Simulation summary

rubidium iridium oxide RbIrO2 (space group R-3m, rhombohedral)
functional: r²SCAN
net moment: 0.00 μB per atom